Computed values

At the r2SCAN+rVV10 level, orthorhombic Ga2SrSe2S2 in Cccm shows an energy above hull of 15 meV/atom, a cohesive energy of 4.09 eV/atom and a density of 4.26 g/cm³.